Within hybrid DFT (HSE06), Ga2MoVZr2 in P-4m2 is found to have an average volume per atom of 17.3 Å^3/atom.
Within LAK, AgAlSSe in Cc is found to have an average volume per atom of 23.9 Å^3/atom.